Calculated properties

MoBr4 (molybdenum tetrabromide) in No. 12, +1.6% uniaxial strain along [001] | HISS | largest local spin magnetic moment μ_spin 0.943 μB